Computed values

| Compound | Space group | Case | Method | Ionization energy [eV] |
|---|---|---|---|---|
| copper germanium sulfide(100) surface | Imm2 | film thickness 5.6 Å | DFT-PBEsol | 5.20 |